Simulation summary

formula  case  functional  remark  indium 3d core-level binding energy minus its mean value in the film without defects [eV]
amorphous In-Ga-Zn oxide (In:Ga:Zn = 1:1:2)  In atom (neighbours O at 2.07, 2.08, 2.11, 2.22, 2.32 and 2.39 Å; nearest metal Ga at 2.98 Å), defect-free, quenched sample 7  LAK ΔSCF on r2SCAN geometries  not checked against measurements; a learned potential made the glass  -0.28
amorphous InGaZnO4 (cooled at 3 K/ps)  In atom (neighbours O at 2.05, 2.11, 2.16, 2.16 and 2.36 Å; nearest metal Ga at 3.03 Å), defect-free, quenched sample 6  r2SCAN ΔSCF  not checked against measurements; a learned potential made the glass  0.33
amorphous ternary oxide containing indium and gallium in a mole ratio of 1 to 1  In atom (with a share of the trapped electrons; neighbours O at 2.14, 2.18, 2.20 and 2.51 Å; nearest metal Ga at 2.67 Å; 1.65 Å from the defect) at an O vacancy (charge 0; the missing O was bonded to 1 In and 2 Ga; nearest metals Ga at 1.5 Å, In at 1.6 Å, Ga at 2.6 Å, Ga at 3.3 Å and In at 3.4 Å)  r2SCAN ΔSCF  not checked against measurements; a learned potential made the glass  -0.02
non-crystalline In–Ga–Zn oxide with [In]:[Ga]:[Zn] = 10:1:1  In atom (with a share of the trapped electrons; neighbours O at 2.25, 2.26, 2.26 and 2.36 Å; nearest metal Zn at 3.04 Å; 1.9 Å from the defect) at an O vacancy with one H 2.6 Å away (charge -1; as H on metal; the missing O was bonded to 3 In; the metals nearest to the vacant site are In at 1.9 Å, In at 2.2 Å, In at 2.3 Å, In at 2.9 Å and Zn at 3.2 Å)  r2SCAN ΔSCF  not checked against measurements; a learned potential made the glass; it may ionize in a larger cell; metals trap two of the electrons, and in HSE06 such forms are almost never as stable as charge +1; without the cell's charged background, about 0.2 eV higher per unit of positive charge  -0.15
non-crystalline In–Ga–Zn oxide with [In]:[Ga]:[Zn] = 1:3:2  In atom (with a share of the trapped electrons; neighbours O at 2.15, 2.20, 2.31 and 2.61 Å; nearest metal In at 2.87 Å; 5.34 Å from the defect) at interstitial H (charge -1; as a hydroxyl; nearest metals Ga at 2.4 Å, Zn at 2.5 Å, In at 2.6 Å, Zn at 2.8 Å and Zn at 2.8 Å)  LAK ΔSCF on r2SCAN geometries  not checked against measurements; a learned potential made the glass; metals trap two of the electrons, and in HSE06 such forms are almost never as stable as charge +1; without the cell's charged background, about 0.2 eV higher per unit of positive charge  0.00
amorphous In-Ga oxide (In:Ga = 2:1)  In atom (neighbours O at 2.08, 2.18, 2.19, 2.21 and 2.27 Å; H at 1.91 Å; nearest metal Ga at 3.11 Å; 1.91 Å from the defect) at an O vacancy holding two H (charge 0; as two H on metals; the missing O was bonded to 4 In; nearest metals In at 2.2 Å, In at 2.2 Å, In at 2.3 Å, In at 2.4 Å and Ga at 3.7 Å)  LAK ΔSCF on r2SCAN geometries  not checked against measurements; a learned potential made the glass  -0.17
a-In2O3  In atom (neighbours O at 2.16, 2.19, 2.21, 2.24 and 2.36 Å; H at 1.94 Å; nearest metal In at 2.96 Å; 1.94 Å from the defect) at interstitial H (charge -1; as H on metal; nearest metals In at 1.9 Å, In at 2.1 Å, In at 2.9 Å, In at 3.3 Å and In at 3.4 Å)  r2SCAN ΔSCF  not checked against measurements; a learned potential made the glass; usually not the lowest form at this charge; without the cell's charged background, about 0.2 eV higher per unit of positive charge  -0.02
amorphous In-Ga oxide (In:Ga = 1:2)  In atom (with a share of the trapped electrons; neighbours O at 2.13, 2.24, 2.25 and 2.31 Å; nearest metal Ga at 2.78 Å; 2.2 Å from the defect) at an O vacancy (charge 0; the missing O was bonded to 3 Ga; nearest metals Ga at 1.5 Å, In at 2.2 Å, Ga at 2.8 Å, Ga at 2.9 Å and Ga at 3.4 Å)  LAK ΔSCF on r2SCAN geometries  not checked against measurements; a learned potential made the glass  -0.54
non-crystalline In–Ga–Zn oxide with [In]:[Ga]:[Zn] = 5:1:6  In atom (with a share of the trapped electrons; neighbours O at 2.11, 2.12 and 2.20 Å; nearest metal Zn at 3.06 Å; 1.71 Å from the defect) at an O vacancy with one H 2.7 Å away (charge -1; as H on metal; the missing O was bonded to 2 In and 2 Zn; the metals nearest to the vacant site are In at 1.7 Å, Zn at 1.9 Å, In at 2.0 Å, Zn at 2.7 Å and Ga at 3.6 Å)  r2SCAN ΔSCF  not checked against measurements; a learned potential made the glass; it may ionize in a larger cell; metals trap two of the electrons, and in HSE06 such forms are almost never as stable as charge +1; without the cell's charged background, about 0.2 eV higher per unit of positive charge  -0.76
amorphous In-Zn oxide (In:Zn = 1:5)  In atom (with a share of the trapped electrons; neighbours O at 2.16, 2.17 and 2.21 Å; nearest metal Zn at 2.77 Å; 1.7 Å from the defect) at an O vacancy (charge 0; the missing O was bonded to 2 In and 2 Zn; nearest metals In at 1.7 Å, Zn at 1.9 Å, Zn at 2.1 Å, In at 2.9 Å and Zn at 3.2 Å)  LAK ΔSCF on r2SCAN geometries  not checked against measurements; a learned potential made the glass; it may ionize in a larger cell  -0.35
non-crystalline In–Ga–Zn oxide with [In]:[Ga]:[Zn] = 3:1:2  In atom (neighbours O at 2.10, 2.20, 2.23, 2.24 and 2.25 Å; H at 1.96 Å; nearest metal Zn at 3.08 Å; 1.96 Å from the defect) at an O vacancy with one H 4.4 Å away (charge -1; as H on metal; the missing O was bonded to 3 In; the metals nearest to the vacant site are In at 1.5 Å, In at 2.2 Å, Ga at 2.5 Å, In at 2.7 Å and In at 3.5 Å)  HSE06 ΔSCF on r2SCAN geometries  not checked against measurements; a learned potential made the glass; it may ionize in a larger cell; metals trap two of the electrons, and in HSE06 such forms are almost never as stable as charge +1; includes a lasting rearrangement of the glass; without the cell's charged background, about 0.2 eV higher per unit of positive charge  -0.11
amorphous In-Ga oxide (In:Ga = 3:1)  In atom (neighbours O at 2.13, 2.16, 2.19, 2.21 and 2.28 Å; H at 1.97 Å; nearest metal In at 3.23 Å; 1.97 Å from the defect) at an O vacancy holding one H (charge +1; as H on metal; the missing O was bonded to 4 In; nearest metals In at 2.2 Å, In at 2.3 Å, In at 2.3 Å, In at 2.4 Å and In at 3.6 Å)  LAK ΔSCF on r2SCAN geometries  not checked against measurements; a learned potential made the glass; without the cell's charged background, about 0.2 eV higher per unit of positive charge  0.27
amorphous In-Ga-Zn oxide (In:Ga:Zn = 4:1:1)  In atom (with a share of the trapped electrons; neighbours O at 2.13, 2.18, 2.19, 2.28 and 2.36 Å; nearest metal In at 2.92 Å; 2.16 Å from the defect) at an O vacancy (charge 0; the missing O was bonded to 4 In; nearest metals In at 1.9 Å, In at 2.2 Å, In at 2.3 Å, In at 2.7 Å and In at 3.9 Å)  LAK ΔSCF on r2SCAN geometries  not checked against measurements; a learned potential made the glass  -0.26
non-crystalline In–Ga–Zn oxide with [In]:[Ga]:[Zn] = 2:1:2  In atom (with a share of the trapped electrons; neighbours O at 2.06, 2.21 and 2.33 Å; nearest metal Ga at 2.70 Å; 2.45 Å from the defect) at interstitial H (charge -1; as a hydroxyl; nearest metals Zn at 2.3 Å, Zn at 2.4 Å, In at 2.4 Å, Zn at 2.5 Å and Ga at 3.3 Å)  LAK ΔSCF on r2SCAN geometries  not checked against measurements; a learned potential made the glass; it may ionize in a larger cell; metals trap two of the electrons, and in HSE06 such forms are almost never as stable as charge +1; without the cell's charged background, about 0.2 eV higher per unit of positive charge  -0.53
amorphous In-Ga-Zn oxide (In:Ga:Zn = 2:1:3)  In atom (with a share of the trapped electrons; neighbours O at 2.10, 2.15, 2.22 and 2.37 Å; nearest metal Zn at 2.77 Å; 1.71 Å from the defect) at an O vacancy (charge 0; the missing O was bonded to 2 In, 1 Ga and 1 Zn; nearest metals In at 1.7 Å, Zn at 1.9 Å, Ga at 2.1 Å, In at 2.7 Å and Zn at 3.7 Å)  LAK ΔSCF on r2SCAN geometries  not checked against measurements; a learned potential made the glass  -0.43